DFT results

rev-vdW-DF2 run on reaction MoCp(CO)2(NO)* → MoCp(CO)(NO)* + CO* on Mo(110) precovered with 11.4 O per nm², 1.75 nm² cell (remark: this method missed its lab check on clean surfaces' barriers; the layer has a lower arrangement that the search missed; the barrier may be too high, as the path starts above the reactants' lowest state; the layer rearranges into a higher form than its reference, and a lower one may exist) finished: energy of the transition state relative to the gas-phase reactant = -1.93 eV
rev-vdW-DF2 run on reaction Ru(dmbd)(CO)3* → Ru(dmbd)(CO)2* + CO* on Ru(0001) precovered with 7.5 O per nm², 1.59 nm² cell, dmbd: 2,3-dimethylbutadiene (remark: this method missed its lab check on clean surfaces' barriers) finished: energy of the transition state relative to the gas-phase reactant = -2.15 eV, energy of the transition state less that on the clean surface, both relative to the gas = 1.41 eV